Computed values

Crystal & Space group & Case & Theory & Remark & Result \\
\hline
Sc$_{2}$Se$_{3}$ & Fddd & biaxial ε$_{∥}$ = -1%, (001) plane & DFT (PBEsol) & - & ΔE vs. the undeformed cell 1.914 meV atom⁻¹; direction-averaged in-plane stress σ$_{ip}$ (positive for tension) -1.162 GPa \\
SnY$_{2}$C & P6$_{3}$/mmc, hexagonal & ε_[11$\bar{2}$0] = -3.6%, uniaxial & PET-OMat-S (machine-learned potential) & - & ΔE vs. the undeformed cell 12.69 meV atom⁻¹; uniaxial normal stress (compression negative) -4.966 GPa \\
LuFeGe2 & Cmcm & -3% biaxial strain in the (001) plane & HSE06 hybrid DFT & - & ΔE vs. the undeformed cell 6.879 meV atom⁻¹; direction-averaged in-plane stress σ$_{ip}$ (positive for tension) -3.009 GPa \\
Ga$_{3}$InN$_{3}$Sb & Cm & biaxial ε$_{∥}$ = -2.4%, (001) plane & AM05 & doubtful & ΔE vs. the undeformed cell 5.539 meV atom⁻¹ \\